Simulation summary

hydrogenated a-SiCN containing 39 atom % H (Si₃₆N₂₂C₂₈H₅₄ supercell), reaction Si-H + HCl → Si-Cl + H2 of one molecule with one Si-H bond, at one 1.49 Å bond picked as typical, with the attacked Si bonded to 1 H, 2 N and 1 C, and the leaving H to 1 Si by r2SCAN+rVV10 (remark: the glass is a bond-switching model) -> zero-point correction to the energy of the molecule beside the bond before it reacts (relative to the free gas and the empty glass) 0.06 eV, zero-point correction to the transition-state energy (relative to the free gas and the empty glass) -0.02 eV, zero-point correction to the reaction energy (from the free gas and the empty glass, with the by-product removed to the gas) -0.10 eV
TaCr2 (P63/mmc), r2SCAN structure by HSE06 + Boltzmann transport with a constant mean free path (remark: the same calculation in r2SCAN missed its lab check; the mean Hall coefficient's sign depends on the scattering that is assumed) -> ordinary weak-field Hall coefficient at 295 K (negative if electron-like) (field along a) 0.016 ×10⁻¹⁰ m³/C, ordinary weak-field Hall coefficient at 295 K (negative if electron-like) (field along c) -0.081 ×10⁻¹⁰ m³/C, ordinary weak-field Hall coefficient at 295 K (negative if electron-like) (averaged over directions) -0.016 ×10⁻¹⁰ m³/C
rhombohedral Sb₂Te₃ (R3̄m, No. 166), gallium on the antimony site by r2SCAN+rVV10 -> unpaired electrons (charge 0) 0.0, unpaired electrons (charge -1) 1, unpaired electrons (charge -2) 0.0, local moment on the Ga atom (charge -1, in its PAW sphere) 0.14 μB
amorphous Ga₂O₃, Ga atom (neighbours O at 1.82, 1.87 and 1.90 Å; nearest metal Ga at 2.99 Å; 2.2 Å from the defect) with the most spin in its sphere at interstitial H (charge 0; as a hydroxyl; nearest metals Ga at 2.2 Å, Ga at 2.6 Å, Ga at 2.7 Å, Ga at 2.7 Å and Ga at 2.7 Å) by HSE06 on r2SCAN geometries (remark: not checked against measurements; a learned potential made the glass; this method's Ga and In couplings were 30 to 70% too small in two measured radicals; the isotropic part lacks core polarization; this form is never the stable one in HSE06) -> isotropic ⁶⁹Ga hyperfine coupling 3325 MHz, principal ⁶⁹Ga hyperfine value (smallest in size) 3232 MHz, principal ⁶⁹Ga hyperfine value (middle in size) 3234 MHz, principal ⁶⁹Ga hyperfine value (largest in size) 3508 MHz
dried amorphous SiO2, with strained, exposed Si and 1.4 free OH per nm², F atom (bonded to Si of the surface; one of 2 alike) of reacted HfF4 (split into F2Hf (on O) and 2 × F (on Si)), coverage 0.69 per nm² by HSE06 ΔSCF on r2SCAN+rVV10 geometries (remark: its lab check passed, but had no case like this; one small patch, and a learned potential made the glass; the surface is metastable, as it has a lower form; other products may be lower) -> core-level F 1s binding energy (from the vacuum level of the adsorbate-free surface, calibrated to one measured line) 692.33 eV
180° (100) domain wall of tetragonal BaTiO₃, at -2% biaxial strain across the polar axis by r2SCAN+rVV10 -> mean bond length of Ti (inside a domain) 2.001 Å, mean bond length of Ba (inside a domain) 2.825 Å, mean bond length of Ti (at the wall) 2.001 Å, mean bond length of Ba (at the wall) 2.825 Å, mean bond length of Ba (at the moving wall's transition state) 2.823 Å, mean bond length of Ti (at the moving wall's transition state) 1.993 Å
Sc-doped polar orthorhombic Hf₀.₅Zr₀.₅O₂ (Pca2₁) with Sc on 6.25% of cation sites and charge-compensating vacancies on 1.56% of O sites, (001) film at -3% biaxial strain, one quasi-random Hf15Zr15Sc2O63 cell, uniform polarization reversal with oxygen crossing the cation planes, through Pbcm by DFT (LDA) (remark: not checked against measurements) -> switching barrier 104.4 meV per formula unit, energy of the reversed state relative to the start, with the dopants left in place 2.3 meV per formula unit, spontaneous polarization (half the charge switched along c) 66.9 μC/cm²
polar orthorhombic (Pca21) ZrO2 with Cr on 12.5% of the cation sites and compensating vacancies on 3.12% of the O sites, stress-free, one quasi-random Zr28Cr4O62 cell by DFT (LDA) (remark: not checked against measurements) -> Hill bulk modulus 217 GPa, Hill shear modulus 89 GPa
a-In–Ga–Zn–O with cation ratio In:Ga:Zn = 1:4:1, In atom (with a share of the trapped electrons; neighbours O at 2.11, 2.23, 2.27 and 2.46 Å; nearest metal Ga at 2.66 Å; 4.24 Å from the defect) at interstitial H (charge -1; as a hydroxyl; nearest metals Ga at 2.4 Å, Ga at 2.5 Å, Ga at 2.9 Å, In at 3.1 Å and Ga at 3.3 Å) by r2SCAN ΔSCF (remark: not checked against measurements; a learned potential made the glass; metals trap two of the electrons, and in HSE06 such forms are almost never as stable as charge +1; without the cell's charged background, about 0.2 eV higher per unit of positive charge) -> core-level In 3d binding-energy shift (relative to its element's mean in the defect-free film) -0.76 eV
low-density a-InGaZnO₄ model with ρ = 5.24 g·cm⁻³, O atom (of those within 4 Å) whose 1s level changes most at an O vacancy holding one H (charge -1; with two electrons trapped on metals) by r2SCAN ΔSCF (remark: not checked against measurements; a learned potential made the glass; some sites may ionize in a larger cell; some sites include a lasting rearrangement of the glass; most sites are probably less stable than at charge +1) -> scatter (1σ) of the core-level O 1s binding-energy shift (over 24 sites) 0.40 eV
reaction AlI3(g) + 1/4 [CuCl]4(g) → Cu(s) + AlClI2(g) + 1/2 I2(g) by ωB97M-V with measured sublimation enthalpies (remark: this method missed its lab check) -> reaction enthalpy at 298 K 0.01 eV
α-AlF3(01-12) with one added AlF3 unit, reaction Al* + F* + C2H6(g) → Al(C2H5)* + HF(g) at the added Al atom (originally bonded to 5 F), 1.92 nm² cell by r2SCAN+rVV10 (remark: not checked against measurements) -> reaction energy of the ligand's uptake 1.96 eV